double perovskite CaHe2ZrF6, neutral V_Zr, 40-atom cell by r2SCAN+D3(BJ)-ATM (remark: doubtful: the cell's symmetry or starting geometry may have kept it from a lower structure) → theoretical largest Eg near the Fermi energy 6.288 eV, theoretical gap between the highest occupied and lowest unoccupied levels 0.000 eV
Ba2TiRuO6 [I4/mmm, #139], neutral V_O, 30-atom cell by PBEsol → DOS near EF (about ±0.4 eV) 0.348 states/eV per atom, DOS spin polarization near EF -47.03 %, net spin magnetization integrated over the cell 5.992 μB, maximum site-projected spin moment 1.457 μB
Mg3MoN4 [C2/m], (110) surface, 11.2 Å film by HISS → theoretical band gap Eg 3.15 eV
Ga2Al3As5 [Cm], (010) surface, 8.0 Å film by vdW-DF3-opt2 → ionization potential (IP) 5.38 eV
TaTe4I [P-1] by r2SCAN+D3(BJ) → atomic volume 32.6 Å³ per atom
Sc6WSi7 [C2/c, #15], far pair by PBEsol (remark: doubtful: the average over energy may be far from the value at the Fermi level itself, and can even change the other way) → DOS near EF (about ±0.4 eV) 0.495 states/eV per atom
YAsO [Imm2] by SevenNet-l3i5 (machine-learned potential) → bulk elastic modulus 87 GPa
CsKMgSnS4 [I222, #23] by PBEsol → static relative permittivity 9.5
Y2LuScO6 [P2_1/c, #14], (010) facet, 8.2 Å film by HSE06 → EA 1.84 eV
Ge2SnF8 [C2/m, #12], free-standing 2D crystal, 3 layers by optB88-vdW → ionization potential (IP) 7.37 eV
Nb2PtNi [P4/mmm, #123], neutral V_Pt, 32-atom cell by r2SCAN+rVV10 → DOS near EF (about ±0.4 eV) 0.765 states/eV per atom
InGaN2 [Cc], neutral In vacancy (site 1 of 2), 32-atom cell, from the pure elements by PBEsol → E_form 6.13 eV